formula; symmetry; system; method; remark; surface energy [J/m2]
Mo2IrNiGe2; P-4m2; (001) surface, 18.9 Å film; BLYP; doubtful: it includes the strain energy of another functional's geometry; 0.86
(001) tetragonal Sc4BBi2 surface; #139; 15.0 Å slab; r2SCAN+SOC; -; 0.53
Nb6Cr7; R-3m; (10-11) surface, 8.3 Å film; HISS; doubtful: it includes the strain energy of another functional's geometry; 3.04
Ru2BiO6; P-31m; (11-20) surface, 7.8 Å film; r2SCAN; -; 1.20
(110) tetragonal ZrAlMoN3 surface; #107; 6.5 Å slab; LDA; -; 1.63
(001) orthorhombic TaRhP surface; #62; 10.7 Å slab; HSE06; doubtful: it includes the strain energy of another functional's geometry; 2.39
(110) tetragonal Mg4TiPt5 surface; #123; 4.1 Å slab; r2SCAN+SOC; doubtful: it includes the strain energy of another functional's geometry; 1.54
Zr3CoAl3Sn2; P-62m; (10-10) surface, 18.1 Å film; r2SCAN; -; 1.14
(100) monoclinic RhAg2F8 surface; #12; 14.5 Å slab; r2SCAN; doubtful: the cells may be in different spin or electronic states, so their differences needn't come from the stated change; 0.35
(110) tetragonal Sc5Pt4Zn surface; #123; 9.4 Å slab; PBEsol; -; 1.38
(110) tetragonal TiPd surface; #123; 3.9 Å slab; SCAN+rVV10; doubtful: it includes the strain energy of another functional's geometry; 2.17
(001) cubic VMo surface; #227; 10.6 Å slab; LDA+SOC; doubtful: it includes the strain energy of another functional's geometry; 3.70
(100) monoclinic sodium carbodiimide surface; #12; 9.5 Å slab; PET-MAD-S 1.6 (machine-learned potential); -; 0.67
LiDySe2; R-3m; (11-20) surface, 4.0 Å film; PBEsol+D3(BJ)+U; doubtful: it includes the strain energy of another functional's geometry; 0.89
(110) tetragonal Y8Al surface; #139; 14.8 Å slab; PET-OMAD-S (machine-learned potential); -; 0.88
(100) tetragonal Sc2Ti2Sn2O surface; #139; 10.3 Å slab; LDA; doubtful: it includes the strain energy of another functional's geometry; 1.66
(110) cubic TiMnIrZn surface; #216; 8.5 Å slab; PBEsol; -; 2.05
(10-11) rhombohedral Ta3Nb4Co6 surface; #166; 4.2 Å slab; PBEsol; -; 3.12
(100) orthorhombic Ti2Co3Al surface; #65; 6.2 Å slab; r2SCAN; doubtful; 2.42
(110) tetragonal Ni2AgAl3 surface; #123; 4.1 Å slab; MACE-MPA-0 (machine-learned potential); -; 1.36
(101) tetragonal AuAl surface; #140; 10.5 Å slab; HSE03+SOC; doubtful: it includes the strain energy of another functional's geometry; 1.13
(100) orthorhombic YAsO surface; #44; 7.8 Å slab; BLYP; doubtful: it includes the strain energy of another functional's geometry; 0.52
(010) monoclinic In3PSb2 surface; #8; 13.4 Å slab; optPBE-vdW; doubtful: it includes the strain energy of another functional's geometry; 0.49
(100) tetragonal WCoPt2 surface; #139; 5.7 Å slab; MACE-MPA-0 (machine-learned potential); -; 2.32
(110) tetragonal MoPt5Cu4 surface; #123; 5.8 Å slab; EAM (force field); -; 2.39
(110) monoclinic bismuth pyrotitanate surface; #12; 16.7 Å slab; optB86b-vdW; doubtful: it includes the strain energy of another functional's geometry; 0.77
NbWMo3; I4mm; (100) surface, 11.1 Å film; r2SCAN; -; 3.62
(110) orthorhombic TlPbBr3 surface; #63; 12.4 Å slab; PET-OMat-S (machine-learned potential); -; 0.14
Mg3PtAu2; P4/mmm; (101) surface, 9.1 Å film; PET-OMAD-S (machine-learned potential); -; 1.26
(010) monoclinic Ba2GeO2Te2 surface; #11; 6.4 Å slab; PBEsol; -; 0.20
(001) monoclinic RhAsP surface; #14; 11.0 Å slab; optB86b-vdW; doubtful: it includes the strain energy of another functional's geometry; 1.46
(10-10) hexagonal Ca2Mg6Y surface; #191; 7.9 Å slab; PBEsol; -; 0.74